Calculated properties

FeAs4 (C2221, No. 20), arsenic-site selenium, site 8c at 0.18 0.19 0.62 | r²SCAN with HSE06 band edges | unpaired electrons (charge +1): 0.00 | unpaired electrons (charge 0): 1
BeCN2 (I-42d, No. 122), nitrogen-site silicon | r²SCAN with HSE06 band edges | unpaired electrons (charge +3): 0.00 | unpaired electrons (charge +2): 1 | unpaired electrons (charge +1): 0.00 | unpaired electrons (charge 0): 1 | unpaired electrons (charge -1): 0.00
Ti8GaC4(110) surface (I4/m, No. 87), outermost layer Ga, subsurface Ti and, on the other side, outermost layer Ti, subsurface C, Ti and Ti | r2SCAN meta-GGA | mean surface energy: 2.29 J/m² | mean tensile surface stress averaged over directions: 0.9 N/m
K2GeAs2 (Ibam), interstitial H, in the growth that favours it most | r²SCAN+rVV10 with HSE06 band edges | formation energy with Fermi level in mid gap: 1.42 eV